compound	system	theory	remark	solution energy (against a free Al atom) [eV]
single interstitial Al atom in a-Al2O3	charge +3, Fermi level at mid-gap, mean over cells' lowest sites	DD-PBE0 on r2SCAN geometries	not checked against measurements; a learned potential made the glass	-7.01